Simulation summary

[hybrid DFT (HSE06)] 4H-SiC, scandium-boron pair (ScSi–BSi), energetically preferred configuration in each charge state (remark: not checked against measurements): Ω_rel for q = -1 with EF at the valence-band maximum = 2.4 Å^3, relaxation volume ΔV_rel of the -1 charge state, Fermi energy at the conduction band edge = 2.0 Å^3, change in formation energy per unit tensile biaxial strain in the (001) plane for charge state -1 with the Fermi level at the valence band maximum = -97 meV/%, strain derivative of the defect formation energy for uniaxial stress along [100] (tensile strain positive), charge state -1, EF at the VBM, minimum over defect orientations = -40 meV/%, formation energy change per unit tensile strain under [100] uniaxial stress, highest value over orientations, q = -1, EF at the valence band maximum = -35 meV/%